Simulation summary

When a substitutional Hf impurity at the La site (Hf_La) in tetragonal MgLa2Zn in #123 (1 in 16) is calculated with HSE12s, the density of states N(E) averaged over approximately EF ± 0.4 eV is 0.817 states/eV per atom.

We ran SG4 on a neutral In vacancy (site 1 of 3) in Mg2In5Bi in Pbam (32-atom cell, from the pure elements) (remark: doubtful: it includes the strain energy of another functional's geometry) and found that its E_f is 0.73 eV.

We ran PET-MAD-S 1.6 (machine-learned potential) on ScTi4Rh5 in P4/mmm and found that its lowest optical phonon frequency at Γ (imaginary shown as negative) is 46.56 1/cm.

When monoclinic Li2UBr6 in #12 is calculated with HSE (remark: doubtful: it includes the strain energy of another functional's geometry), the enthalpy of formation is -1.77 eV per atom.

When a 2D sheet of rhombohedral GeBi2S4 in #166 (2 layers) is calculated with rVV10, the cleavage energy is 0.38 J/m^2.

We ran HSE on Ag substituting for Cu in Pt4Cu2Al9 in P-1 (1 in 4) and found that its density of states N(E) averaged over approximately EF ± 0.4 eV is 0.182 states/eV per atom.

When a substitutional Cu impurity at the Co site (Cu_Co) in orthorhombic FeCoPtNi in #47 (12.5% Cu) is calculated with GGA-PBEsol, the unit-cell edge length a is 3.593 angstrom, the unit-cell edge length b is 3.617 angstrom, the c-axis lattice parameter is 3.679 angstrom, the average distance from the dopant site to its 12 nearest neighbors is 2.587 angstrom and the atomic volume change ΔΩ/Ω0 is 0.337 %.

When W substituting for Hf in HfZrNbN3 in P-6m2 (1 in 8) is calculated with HSE, the substitutional energy is 3.41 eV.

When the (100) surface of tetragonal Cs4RuO4 in #87 (8.5 Å film) is calculated with HISS (remark: not the ground state), the largest on-site spin moment is 1.190 μ_B.

When monoclinic CuAgZnZrSe4 in #5 is calculated with SG4, the photon energy at which the absorption coefficient reaches 10 μm⁻¹ is 1.818 eV, the reflectance at 589 nm is 40.65 %, the refractive index at 589 nm is 4.107, the 589 nm extinction coefficient is 1.264, the refractive index at 193 nm is 1.929 and the 193 nm extinction coefficient is 1.490.

We ran r²SCAN on Co substituting for Ni in Sc4IrNiCu2 in R-3m (1 in 4) and found that its density of states N(E) averaged over approximately EF ± 0.4 eV is 0.630 states/eV per atom.

When the (11-20) surface of rhombohedral Mg2Cd3S3Se2 in #160 (6.2 Å film) is calculated with HSE, the electron affinity (EA) is 3.47 eV.